DFT results

Calculations on CrCs2Cl4 [I4/mmm, tetragonal] with DFT-PBEsol yield a DOS at EF of 0.122 states/eV per atom, a spin polarisation of the electronic states near the Fermi level of 100 % and a maximum spin magnetic moment on a single atom of 3.414 Bohr magnetons.